rhombohedral Rb$_{4}$MgW$_{2}$O$_{6}$F$_{6}$ in R$\bar{3}$m, (0001) slab by r2SCAN meta-GGA -> surface energy 0.16 J/m²
trigonal LaCuTeSe in P3m1, (11$\bar{2}$0) slab by r2SCAN+rVV10 -> surface energy 0.70 J/m²
rhombohedral CaY$_{7}$Ag$_{2}$GeSi$_{6}$As$_{3}$ in R3m, (10$\bar{1}$1) slab by r2SCAN meta-GGA -> surface energy 1.16 J/m²
MgTiO3 in P21/c, (112) surface by r2SCAN meta-GGA -> surface energy 1.04 J/m²
hexagonal Zr$_{4}$W$_{3}$Mo$_{3}$Re$_{2}$ in P$\bar{6}$m2, (11$\bar{2}$0) slab by r2SCAN meta-GGA -> surface energy 2.97 J/m²
orthorhombic CaScGaO$_{4}$ in Pnma, (110) slab by r2SCAN meta-GGA -> surface energy 1.38 J/m²
orthorhombic TlAgS in Pnma, (001) slab by r2SCAN meta-GGA -> surface energy 0.25 J/m²
monoclinic Li$_{2}$W$_{5}$S$_{12}$ in P2, (102) slab by r2SCAN+rVV10 -> surface energy 0.84 J/m²
tetragonal Fe$_{2}$Ga in P4/mmm, (100) slab by r2SCAN meta-GGA -> surface energy 1.89 J/m²
cubic FeCoSb in F$\bar{4}$3m, (331) slab by r2SCAN meta-GGA -> surface energy 1.44 J/m²
B2 ScCo, (211) slab by r2SCAN meta-GGA -> surface energy 2.12 J/m²
orthorhombic perovskite strontium stannate in Pnma, (100) slab by r2SCAN meta-GGA -> surface energy 1.41 J/m²
Pd2Cu in I4/mmm, (105) surface by r2SCAN meta-GGA -> surface energy 1.71 J/m²
triclinic In$_{2}$Ga$_{3}$AlAs$_{6}$ in P1, (112) slab by r2SCAN+rVV10 -> surface energy 0.81 J/m²
tetragonal TaRh$_{2}$Pt in P4/mmm, (221) slab by r2SCAN meta-GGA -> surface energy 2.67 J/m²
α-manganese arsenide, (10$\bar{1}$2) slab by r2SCAN meta-GGA -> surface energy 0.83 J/m²
Ca8Hf3GeO16 in P21/m, (101) surface by r2SCAN meta-GGA -> surface energy 1.24 J/m²
aktashite (Cu$_{6}$Hg$_{3}$As$_{4}$S$_{12}$), (02$\bar{2}$1) slab by r2SCAN meta-GGA (remark: may be polar) -> surface energy 0.33 J/m²
YSc2TlN in P4/mmm, (100) surface by r2SCAN meta-GGA -> surface energy 1.35 J/m²
tetragonal silver bifluoride in P4/mbm, (101) slab by r2SCAN meta-GGA -> surface energy 0.32 J/m²
tetragonal LuNi$_{4}$As$_{2}$ in P4$_{2}$/mnm, (210) slab, no spin by r2SCAN meta-GGA -> surface energy 1.59 J/m²
tetragonal ZrCu$_{2}$Si$_{2}$ in I4/mmm, (112) slab by r2SCAN meta-GGA -> surface energy 1.37 J/m²
cubic iridium(III) sulfate in Ia$\bar{3}$d, (110) slab by r2SCAN meta-GGA (remark: may be polar) -> surface energy 1.21 J/m²
monoclinic RbGaSe$_{2}$ in C2/c, (100) slab by r2SCAN+rVV10 -> surface energy 0.30 J/m²